DFT results

The (V_In–Al_Zn) defect complex in IGZO (P2/m) (Ga and Zn ordered in rows, charge -1, spin 1/2, on the In site with 6 O at a mean 2.19 Å, about Cs symmetry, nucleus: In with 6 O at 2.15 to 2.22 Å, 3.83 Å from the atom with the most spin) was studied in DD-PBE0 on HSE06 geometries, where its quadrupolar coupling constant C_Q of ¹¹⁵In equals 148 MHz and its Voronoi atomic spin population ρ equals 0.000 electrons.